At the r2SCAN meta-GGA level, Co2Ni5Cu2 (C2/m) shows a cobalt 3d density of states at the Fermi energy per eV per cobalt atom of 0.93, a nickel 3d density of states at the Fermi energy per eV per nickel atom of 0.77 and a copper 3d density of states at the Fermi energy per eV per copper atom of 0.21. At the r2SCAN+U level, NH5VSe2O7 (P21/m) shows an electron DOS mass mde of 6.1 m_e, an effective density of states at the conduction band edge at room temperature of 3.8e+20 cm^-3, a ΔE to next CB (same spin) of 0.02 eV, a hole effective mass of 12 m_e, a hole DOS effective mass of 8.1 m_e and a NV (300 K) of 5.8e+20 cm^-3.